At the harmonic transition-state theory on RPBE//rev-vdW-DF2 level, cleavage of bromine from surface-bound SiBrI3, with SiI3 and Br both staying adsorbed, on C54-TiSi2(111) terminated by silicon (remark: only an estimate, as no saddle converged) shows a log10 of the site-normalized backward rate constant in s⁻¹ at unit coverages, 300 °C of 3.3 and a log₁₀ of the surface reaction probability per collision from the gas phase at 300 °C of -10.0.